Simulation summary

Compound & Symmetry & Case & Functional & Remark & ²⁹Si Fermi contact term [MHz] & Anisotropic HF interaction constant b for ²⁹Si (defined by A∥ = a + 2b) [MHz] \\
\hline
diamond cubic silicon & Fd$\bar{3}$m & substitutional nickel impurity, charge +1, spin 1/2, about C3v symmetry, nucleus: Si with 4 Si at 2.35 to 2.37 Å, 5.99 Å from the atom with the most spin, mean of 3 alike & DD-PBE0 on HSE06 geometries & sensitive to the k-mesh; the isotropic part lacks core polarization & -5.10 & -1.61 \\